Computed values

According to DFT-LDA, rhombohedral Ni$_3$PtSi$_4$ in R3 (P = 12 GPa) has a ΔV/V of -5.005 %. According to GGA-PBEsol, rhombohedral AlY$_2$Sc$_2$N$_5$ in R3m (P = 5 GPa) has a ΔV/V of -2.401 %. At the GGA-PBEsol level, tetragonal NbZr$_2$HfO$_8$ in P$\bar{4}$m2 (P = 4 GPa) shows a ΔV/V of -1.894 %. At the PBE+D3(BJ) level, 1T-TiSe$_2$ (P = 4 GPa) shows a ΔV/V of -6.862 %. According to GGA-PBE, tetragonal Al$_2$LuLaO$_6$ in P4/mmm (P = 4.5 GPa) has a ΔV/V of -2.153 %. At the GGA-PBE level, t-HfO$_2$ (P = 20 GPa) shows a ΔV/V of -8.537 %. According to GGA-PBE, tetragonal TaHfC$_2$ in P4/mmm (P = 15 GPa) has a ΔV/V of -4.708 %. At the GGA-PBE level, tetragonal Ti$_2$LaLiO$_6$ in I$\bar{4}$2m (P = 4.5 GPa) shows a ΔV/V of -2.673 %. At the GGA-PBEsol level, tetragonal NbBiSr$_2$O$_6$ in I4/m (P = 2.5 GPa) shows a ΔV/V of -1.834 %. At the GGA-PBE level, trigonal W$_2$TaTiN$_4$ in P3m1 (P = 6 GPa) shows a ΔV/V of -2.378 %. At the PBE+D3(BJ) level, trigonal Mo$_4$S$_7$Se in P3m1 (P = 1 GPa) shows a ΔV/V of -1.816 %. According to r²SCAN, tetragonal MgKCsSe$_2$ in P$\bar{4}$m2 (P = 1.5 GPa) has a ΔV/V of -5.010 %. According to GGA-PBE, tetragonal ZnPb$_2$S$_2$Te in I4mm (P = 4.5 GPa) has a ΔV/V of -9.204 %. According to r²SCAN, chalcopyrite SnZnSb$_2$ (P = 1 GPa) has a ΔV/V of -1.981 %. According to r²SCAN, hexagonal MoNbN$_2$ in P$\bar{6}$m2 (P = 5 GPa) has a ΔV/V of -1.442 %. At the r²SCAN level, trigonal Al$_3$Pt$_2$ in P$\bar{3}$m1 (P = 5 GPa) shows a ΔV/V of -2.726 %. According to GGA-PBE, tetragonal Sn$_2$LaKO$_6$ in P4/mmm (P = 5 GPa) has a ΔV/V of -3.201 %. At the GGA-PBE level, tetragonal WSnO$_5$ in I4mm (P = 1.5 GPa) shows a ΔV/V of -1.392 %. According to GGA-PBEsol, rhombohedral Ta$_2$LiRbO$_6$ in R32 (P = 5 GPa) has a ΔV/V of -3.720 %. At the GGA-PBEsol level, rhombohedral RuPbP$_2$ in R3m (P = 8 GPa) shows a ΔV/V of -8.402 %. At the PBE+D3(BJ) level, trigonal TiCl$_2$ in P$\bar{3}$m1 (P = 1 GPa) shows a ΔV/V of -3.003 %. At the r²SCAN level, rhombohedral MoZrN$_2$ in R$\bar{3}$m (P = 10 GPa) shows a ΔV/V of -3.126 %. According to GGA-PBE, tetragonal BiSbO$_4$ in P$\bar{4}$m2 (P = 12 GPa) has a ΔV/V of -8.417 %. At the PBE+D3(BJ) level, AlBi₂Pd₃I₂ in I4̄m2 (at 4.5 gigapascals) shows a ΔV/V of -7.105 %. According to r²SCAN, tetragonal Sn$_2$Ru in I4/mcm (P = 20 GPa) has a ΔV/V of -10.71 %. At the GGA-PBEsol level, tetragonal TiHfSn$_2$O$_6$ in I4mm (P = 12 GPa) shows a ΔV/V of -7.563 %. At the DFT-LDA level, rhombohedral YNaAsBr in R3m (P = 2 GPa) shows a ΔV/V of -5.243 %. According to GGA-PBEsol, hexagonal Ni$_6$Ge$_2$P in P$\bar{6}$2m (P = 4 GPa) has a ΔV/V of -1.891 %. According to GGA-PBEsol, hexagonal Ru$_4$GeSi in P$\bar{6}$m2 (P = 2 GPa) has a ΔV/V of -0.758 %. At the GGA-PBE level, Co2GaSn in P4/mmm (at 9 GPa) shows a ΔV/V of -5.353 %. At the GGA-PBE level, rhombohedral Ga$_3$InSb$_4$ in R3m (P = 4 GPa) shows a ΔV/V of -7.616 %. At the GGA-PBE level, rhombohedral NbTaLi$_2$O$_6$ in R3 (P = 10 GPa) shows a ΔV/V of -9.721 %.